DFT results

At the optB88-vdW on rev-vdW-DF2 geometries level, an ordered monolayer of the thiol C4H10S (R-SH → RS* + ½ H2, R = butyl) on bare CoSi2(111), ending in a Si-Co-Si trilayer (surface density 3.28 molecules per nm², 2 in each cell) (remark: this kind of calculation missed its lab check; such changes were mostly too negative; noisy by about 0.05 eV) shows a coating-induced work function change of -1.48 eV.

According to DFT (PBEsol), ZrO₂ in the tetragonal P42/nmc phase with 6.25% magnesium and 6.25% tungsten substitution on the cation sublattice (zero pressure, one Zr₂₈Mg₂W₂O₆₄ SQS) (remark: not checked against measurements; the tetragonal cell is distorted, and is tetragonal only on average) has a mean high-frequency relative permittivity of 5.49.

According to LAK on r²SCAN geometries, an O atom (bonded to 1 In and 3 Zn; 3.72 Å from the defect) at interstitial H (charge +1; as a hydroxyl; nearest metals Zn at 2.4 Å, Zn at 2.4 Å, Zn at 2.5 Å, Zn at 2.8 Å and Zn at 2.8 Å) in amorphous indium zinc oxide with an atomic In:Zn ratio of 1:5 (remark: such values missed their lab check; a learned potential made the glass) has a ¹⁷O C_Q of -1.63 MHz.

At the ωB97M-V/C-PCM//B3LYP-D4 level, the NH₃-assisted Si-O hydrolysis step in aqueous etching of SiO₂ (modeled by the Si(OSiH₃)(OH)F-OSiH₃ cluster) (3 extra explicit H2O, [etchant] = 1 M, associative pathway) (remark: this method missed its lab check) shows a ΔG‡(25 °C, largest rise from reactants or any earlier minimum) of 53.5 kJ/mol and a decadic logarithm of the Eyring–Polanyi rate per bond in s⁻¹ at 25 °C with etchant at 1 mol dm⁻³ of 3.4.

According to r2SCAN meta-GGA, an O vacancy near the interface of amorphous SiO2 on β-Ga2O3(-201) (1.2 Å into the β-Ga2O3 from interface 2, at a site bonded to 3 Ga + 1 Si) (remark: one site in one model; not converged with the cell's size; the same calculation in HSE06 missed its lab check) has an effective Hubbard correlation energy U of the defect at charge +1 of -0.83 eV.

According to DD-RSH-CAM, an Er atom occupying a Be lattice site in alpha-beryllium oxide (remark: the carriers may be the host's own; this method missed its lab check) has a highest stable charge q of 1 e.

At the HISS level, an interstitial H atom neighboring a N atom occupying an O lattice site in β-gallium oxide (O site in a shell of 3 Ga, mean radius 1.87 Å, charge states +1 and 0 with net moments of 1 μB and 0 μB respectively, the +1 state being metastable) (remark: one charge is never the lowest (negative U); the host also self-traps holes; such values missed their lab check) shows a vertical absorption energy for exciting a valence band electron to the defect at charge +1 of 2.99 eV.

At the r²SCAN+rVV10 level, the removal of one surface atom as GeF2(g) on Ge(100)-(2×1):Cl (one Cl on each dimer atom) with 3.1 Cl per nm² replaced by F (1.28 nm² supercell) (remark: not checked against measurements; an upper bound) shows a minimum removal energy over the sites sampled, any ligands coming from the surface of 3.28 eV.